According to r2SCAN+rVV10, the reaction HfCp(NMe2)3 → Hf(C5H5)(NMe2)2* + NMe2* (HfCp(NMe2)3 = (cyclopentadienyl)tris(dimethylamido)hafnium) at a full inhibitor layer of diethyl sulfide (bound by Et2S → C4H9S* + ½ H2; 2.7 per nm²) on clean copper (111) surface (1.48 nm² supercell) (remark: the inhibitors move aside, over an unknown barrier) has a Hf–N distance of the forming or breaking bond in the activated complex of 3.22 Å and a N–Cu distance of the forming or breaking bond in the activated complex of 2.11 Å.